Calculated properties

## VFe4Co (P4/mmm)
DFT (r2SCAN) results
volume-specific absorption cross-section σ_abs/V of a small sphere in H₂O (400–700 nm): 11 μm²/μm³
volume-specific absorption cross-section σ_abs/V of a small sphere in H₂O (700–1350 nm): 5.1 μm²/μm³

## LaNi4Si (Cmmm)
DFT (r2SCAN) results
interband ε2 at 3 eV: 11
interband ε2 at 5 eV: 7.2

## AuSn3 (I4/mmm)
DFT (r2SCAN) results
L* (CIELAB colour): 94
CIE a*: -1
b* (CIELAB color): 0.00
CIELAB chroma C*: 1

## Mg2HfSn (P4/mmm)
DFT (r2SCAN) results
bulk elastic modulus: 76 GPa

## SrB4S7 (Pmn21)
DFT (r2SCAN) results
electron effective mass: 0.69 mₑ

## C2H6NaO3PSe (P21/c)
r2SCAN+rVV10 results
elastic stiffness C11: 24.5 GPa
elastic stiffness C12: 10.6 GPa
elastic stiffness C13: 7.5 GPa
elastic stiffness C22: 13.6 GPa
elastic stiffness C23: 0.2 GPa
elastic stiffness C33: 27.4 GPa

## NaMn(CN)3 (R-3)
DFT (r2SCAN) results
density of states effective mass for electrons: 2.3 mₑ
effective density of states in the conduction band at 300 K: 8.7e+19 per cm³
energy distance to the next-lowest conduction band with the same spin orientation: 2.31 eV
mh: 2.6 mₑ
hole DOS effective mass: 2.7 mₑ
300 K effective density of valence-band states NV: 1.1e+20 per cm³

## Y2MgIrO6 (R3)
DFT (r2SCAN) results
in-plane (ab) electron effective mass: 7.5 mₑ
c-axis electron effective mass: 12 mₑ

## ScNi2Al2 (P4/nmm)
DFT (r2SCAN) results
Bader volume averaged over Sc sites: 11.6 Å3
Bader volume averaged over Ni sites: 23.0 Å3
Bader volume averaged over Al sites: 8.7 Å3

## BaBiO3 (R3)
DFT (r2SCAN) results
mean atoms-in-molecules (AIM) charge on Ba: 1.59 e
mean atoms-in-molecules (AIM) charge on Bi: 2.21 e
mean atoms-in-molecules (AIM) charge on O: -1.27 e

## NaLiCdTe2 (P3m1)
r2SCAN+rVV10 results
mean atoms-in-molecules (AIM) charge on Na: 0.85 e
mean atoms-in-molecules (AIM) charge on Li: 0.88 e
mean atoms-in-molecules (AIM) charge on Cd: 0.55 e
mean atoms-in-molecules (AIM) charge on Te: -1.14 e

## AgBiOF2 (Cmcm)
DFT (r2SCAN) results
calculated VBM–CBM gap: 1.5 eV

## CaRhAl4 (Pmma)
DFT (r2SCAN) results
reflectance at a wavelength of 450 nm: 57 %
reflectance at a wavelength of 550 nm: 57 %
reflectance at a wavelength of 633 nm: 58 %
reflectance at a wavelength of 650 nm: 57 %

## Mg4AuSn3 (P4/mmm)
DFT (r2SCAN) results
volume-specific absorption cross-section σ_abs/V of a small sphere in H₂O (400–700 nm): 10 μm²/μm³
volume-specific absorption cross-section σ_abs/V of a small sphere in H₂O (700–1350 nm): 1.2 μm²/μm³

## Y2CrCoSi2C (Cm)
DFT (r2SCAN) results
Bader volume averaged over Y sites: 14.7 Å3
Bader volume averaged over Cr sites: 12.2 Å3
Bader volume averaged over Co sites: 14.2 Å3
Bader volume averaged over Si sites: 20.6 Å3
Bader volume averaged over C sites: 13.8 Å3

## Ba2Au3GaSb4 (P-4m2)
r2SCAN+rVV10 results
reflectance at a wavelength of 450 nm: 48 %
reflectance at a wavelength of 550 nm: 51 %
reflectance at a wavelength of 633 nm: 48 %
reflectance at a wavelength of 650 nm: 50 %